Computed values

formula & space group & case & functional & computed E$_{gap}$ [eV] & measured \\
\hline
Au2HgSnSSe3 & Cm & - & DFT-HSE06 & 0.2 & - \\
monoclinic CsBi$_4$Te$_6$ & C2/m & +1% (100) biaxial strain & DFT-HSE06 & 0.8 & unstrained CsBi4Te6 (C2/m): band gap 0.08 eV (approximate) \\